Task: estimate the TASK result for N-on-O substitutional defect near the amorphous Al<sub>2</sub>O<sub>3</sub>/amorphous In<sub>3</sub>GaZn<sub>2</sub>O<sub>8</sub> heterointerface (a-In<sub>3</sub>GaZn<sub>2</sub>O<sub>8</sub> side, 6.9 Å from interface 1, local coordination 1 Ga + 1 In + 2 Zn) (remark: one site in one model; includes a wider rearrangement of the stack; not converged with the cell's size; its depth differs with its charge; the same calculation in HSE06 missed its lab check).
Answer: defect effective U parameter centered on charge state +4 -0.71 eV and defect effective U parameter centered on charge state +3 1.06 eV